Simulation summary

1. bare Si(100) slab with p(2×2) dimer buckling, surface Si atom (bonded to 4 Si, and to Zr of the adsorbate; 1.5 Å below the adsorbate-free surface's top heavy atom) beside reacted ZrCl4 (split into Cl2Zr (on Si) and 2 × Cl (on Si)), adsorbed at an areal density of 0.85/nm²: r2SCAN ΔSCF on r2SCAN+rVV10 geometries (remark: its lab check passed, but had no case like this; other products may be lower) Si 2p3/2 BE (vs. E<sub>vac</sub> of the adsorbate-free surface, one-point calibration to experiment) 104.27 eV, Si 2p3/2 chemical shift referenced to the substrate's own Si 2p3/2 line 0.02 eV, initial-state contribution to the Si 2p3/2 core-level shift relative to the substrate peak 0.04 eV, final-state term of ΔE<sub>B</sub>(Si 2p3/2) relative to the substrate peak -0.02 eV
2. Al<sub>3</sub>Ni<sub>2</sub> in P-3m1, No. 164, H hopping between interstitial positions, quantum tunneling not included, direction of highest diffusivity, approximately isotropic: RPBE + harmonic transition-state theory on rescaled r2SCAN geometries and vibrations (remark: not checked against measurements) log10 of the diffusion coefficient in m²/s at 100 °C -13.6, log10 of the diffusion coefficient in m²/s at 400 °C -10.2, log10 of the diffusion coefficient in m²/s at 800 °C -8.6, activation energy for diffusion from the Arrhenius slope at 400 °C 0.56 eV, log10 of the diffusion pre-exponential factor D<sub>0</sub> (m²/s) at 400 °C -6.0
3. gaseous GaH, name: gallium monohydride: B2GP-PLYP-D3(BJ)//ωB97X-D3(BJ) vertical IP 8.37 eV
4. the aqueous cleavage of the Al-Sb bond of Al(OH)2(H2O)-SbH2 (a cluster model of AlSb) by HBr, 3 further explicit waters, etchant at 1 mol/L, its parts already together, a path on which the metal first binds the new group: r2SCAN-D4/SMD//B3LYP-D4 (remark: this method missed its lab check; includes the metal's uptake of water; the metal may hold too few waters) ΔG of the reactant complex vs. separated reactants (25 °C) -19.5 kJ mol⁻¹, ΔG<sub>TS1</sub> relative to the sum of the isolated reactants (Al–Br bond making, T = 25 °C) -5.1 kJ mol⁻¹, ΔG for forming the first intermediate, with the bond unbroken and a new non-water ligand on the metal, from the separate reactants at 25 °C -12.2 kJ mol⁻¹, free energy of the second transition state (Al–Sb bond breaking) relative to the isolated reactants at 25 °C 23.8 kJ mol⁻¹, Gibbs energy of the second intermediate relative to the separated reactants (with the bond broken and a new group other than water on the metal, 25 °C) -9.0 kJ/mol, Gibbs free energy change at 25 °C from the isolated reactants to the third transition state (transfer of hydrogen) -15.5 kJ mol⁻¹
5. amorphous HfO2 with 6.7 OH per nm², reaction C3H9Si* + H2 → C3H10Si + H* at a full inhibitor layer of (dimethylamino)trimethylsilane (bound by SiMe3(NMe2) + H* → SiC3H9* + C2H7N; 2.5 per nm²), 1.19 nm² cell: HSE06-D3(BJ)//r2SCAN+rVV10 (remark: r2SCAN+rVV10 missed its lab check on layers' densities and losses; one patch of a glass that a learned potential made) reaction barrier from the adsorbed state 2.35 eV, transition-state energy relative to the separated reactants 2.20 eV, reaction energy to the adsorbed products, relative to the separated reactants 0.72 eV, reaction energy between isolated reactants and isolated products 1.32 eV, desorption energy of the gaseous by-product 0.60 eV
6. gas-phase reaction ZnCl(OiPr) → Zn(OiPr) + Cl: a collision-limit estimate on ωB97M(2)//PBE0-D3(BJ) (remark: not checked against measurements) upper-limit estimate of log10(k<sub>∞</sub> / s⁻¹) at T = 200 °C -31.4, upper-limit estimate of log10(k<sub>∞</sub> / s⁻¹) at T = 300 °C -23.0, upper-limit estimate of log10(k<sub>∞</sub> / s⁻¹) at T = 400 °C -17.1
7. Si_3≡Si• centre near the interface of SiO<sub>2</sub> on Si<sub>0.75</sub>Ge<sub>0.25</sub>(001) strained to Si, 0.8 Å into the Si0.75Ge0.25 from interface 2, total charge +1, reaction: Si-H + H in a bond of the channel → bare Si + H2: DFT (r2SCAN) (remark: one path at one site in one model; the same calculation in HSE06 missed its lab check) reverse barrier 0.34 eV
8. stack of Al2O3 on GaN(0001), interface 1, Ga-face GaN(0001)/Al<sub>2</sub>O<sub>3</sub>: DFT (r2SCAN) (remark: one small model of the interface; the same calculation in HSE06 missed its lab check) valence band edge of GaN relative to that of amorphous Al<sub>2</sub>O<sub>3</sub> 0.15 eV, CBO, CBM of a-Al<sub>2</sub>O<sub>3</sub> minus CBM of GaN 1.86 eV